Simulation summary

formula & space group & system & theory & result \\
\hline
Lu2Ge2O7 (lutetium pyrogermanate) & C2/m & - & LAK & theoretical Eg 4.56 eV \\
MgAgAs & P4/nmm & fixed MgAgSb cell & r2SCAN+rVV10 & density of electronic states g(E) within roughly 0.2 eV on either side of the Fermi level 0.066 states/eV per atom \\